crystal  case  functional  remark  result
Zn2SnO4 (P4122):W_Sn 12.5%, 1.5×10²¹ cm⁻³  periodic dopants in the neutral charge state, lattice vectors of the r2SCAN-relaxed undoped host, spin-orbit effects omitted  LAK on r2SCAN geometries  not checked against measurements; dopant states pin the Fermi level, so the carrier count is an estimate  magnetic moment per dopant 1.92 μB; magnetic moment on W 1.51 μB; magnetic moment on W's neighbors 0.07 μB
F-43m CdTe containing 4.5×10²⁰ cm⁻³ of Cu_Cd defects (3.12% of Cd sites)  periodic dopant array, charge state q = 0, cell fixed to the undoped r2SCAN+rVV10 lattice, no SOC  LAK on r2SCAN geometries  not checked against measurements  magnetic moment per dopant 0.12 μB; magnetic moment on Cu 0.03 μB; magnetic moment on Cu's neighbors 0.04 μB
MgZnO2 in space group Pmc2₁ doped to 2.6×10²¹ cm⁻³ with Sb on the Zn sublattice (12.5% of sites)  long-range-ordered alloy, q = 0 dopant with periodic images, r2SCAN lattice of the undoped host, site point group m, no SOC  r2SCAN  not checked against measurements; the host is distorted throughout the cell; another form is close in energy, and other methods may prefer it  magnetic moment per dopant 1 μB; magnetic moment on Sb 0.37 μB; magnetic moment on Sb's neighbors 0.23 μB
F-43m AlP containing 7.6×10²⁰ cm⁻³ of Ge_P defects (3.12% of P sites)  neutral impurities periodically arranged on sites of -43m symmetry, undoped crystal's r2SCAN cell dimensions, no spin-orbit interaction  LAK on r2SCAN geometries  not checked against measurements; another form is close in energy, and other methods may prefer it; its carriers are neither clearly free nor bound  magnetic moment per dopant 1 μB; magnetic moment on Ge 0.22 μB; magnetic moment on Ge's neighbors 0.07 μB
α-Ga2O3 (R-3c) with Ti on 3.12% of the Ga sites (1.3×10²¹ cm⁻³)  periodic array of neutral dopants, at the undoped r2SCAN lattice, site symmetry 1, no spin-orbit coupling  TASK on r2SCAN geometries  not checked against measurements; another form is close in energy, and other methods may prefer it  magnetic moment per dopant 1 μB; magnetic moment on Ti 0.94 μB; magnetic moment on Ti's neighbors -0.08 μB
2H-WS2 (P63/mmc) with Mn on 4.17% of the W sites (7.7×10²⁰ cm⁻³)  bulk layered crystal, periodic array of neutral dopants, at the undoped r2SCAN+rVV10 lattice, site symmetry mm2, no spin-orbit coupling  LAK on r2SCAN+rVV10 geometries  not checked against measurements; another form is close in energy, and other methods may prefer it  magnetic moment per dopant 1 μB; magnetic moment on Mn 2.15 μB; magnetic moment on Mn's neighbors -0.30 μB
cubic BN (F-43m) with a 6.25% Ge fraction on the N sublattice (5.3×10²¹ cm⁻³)  neutral impurities periodically arranged on sites of -43m symmetry, undoped crystal's r2SCAN cell dimensions, no spin-orbit interaction  r2SCAN  not checked against measurements; another form is close in energy, and other methods may prefer it; its carriers are neither clearly free nor bound  magnetic moment per dopant 0.95 μB; magnetic moment on Ge 0.28 μB; magnetic moment on Ge's neighbors 0.24 μB
AlN (P63mc) with Se on 1.39% of the N sites (6.7×10²⁰ cm⁻³)  periodic array of neutral dopants, at the undoped r2SCAN lattice, site symmetry m, no spin-orbit coupling  r2SCAN  not checked against measurements  magnetic moment per dopant 1 μB; magnetic moment on Se 0.00 μB; magnetic moment on Se's neighbors 0.13 μB
2H-phase MoTe2 (P63/mmc) with 2.08% F-for-Te substitution (dopant concentration 5.4×10²⁰ cm⁻³)  bulk, supercell with neutral dopants, fixed undoped r2SCAN+rVV10 lattice, Wyckoff site symmetry m, spin-orbit coupling omitted  LAK on r2SCAN+rVV10 geometries  not checked against measurements; another form is close in energy, and other methods may prefer it  magnetic moment per dopant 1 μB; magnetic moment on F 0.03 μB; magnetic moment on F's neighbors 1.12 μB
InGaZnO4 (R3m) with Re on 11.1% of the Zn sites (1.4×10²¹ cm⁻³)  crystal with Ga and Zn in separate layers, periodic array of neutral dopants, at the undoped r2SCAN lattice, site symmetry 1, no spin-orbit coupling  HSE06 on r2SCAN geometries  not checked against measurements; another form is close in energy, and other methods may prefer it; unreliable, as the coarse k-mesh may polarize the carriers falsely  magnetic moment per dopant 3.99 μB; magnetic moment on Re 2.95 μB; magnetic moment on Re's neighbors 0.36 μB
3C-SiC (F-43m) with Cd on 3.12% of the C sites (1.5×10²¹ cm⁻³)  periodic array of neutral dopants, at the undoped r2SCAN lattice, no spin-orbit coupling  LAK on r2SCAN geometries  not checked against measurements; its carriers are neither clearly free nor bound  magnetic moment per dopant 2.23 μB; magnetic moment on Cd 0.48 μB; magnetic moment on Cd's neighbors 0.50 μB
P-4m2 InAlP2 doped with 1.4×10²¹ cm⁻³ Sn (12.5% of the In sites)  alloy with chemical order, periodic uncharged dopants, r2SCAN-optimized lattice of the undoped material, site-symmetry group -42m  r2SCAN  not checked against measurements; the moment in the relaxation may come from a coarse k-mesh  magnetic moment per dopant 0.64 μB